Calculated properties

Task: estimate the r2SCAN+rVV10 result for an individual Cl atom on an uncovered GaN(10-10) substrate (remark: this method missed its lab check on barriers).
Answer: hopping diffusion barrier in the second easiest direction 1.607 eV

Q: What does RPBE give for a single W adatom on Rh(110) (remark: the same calculation in r2SCAN+rVV10 missed its lab check on barriers; the adatom is metastable, as it's lower once it enters or rearranges the surface)?
A: The hopping diffusion barrier in the second easiest direction is 2.105 eV and the barrier for exchange with a surface atom is 0.401 eV.